First-principles data

* CaNaS<sub>4</sub>Ta [Pnma]: r2SCAN+rVV10 ΔH<sub>f</sub> -1.55 eV per atom
* Sb2O3 [Iba2]: r2SCAN+rVV10 net magnetization 0.00 μB/atom